Calculated properties

According to perturbation theory (r2SCAN), chalcopyrite CuGaSe2 [I-42d] has an electronic dielectric constant supplied to AMSET of 9.6.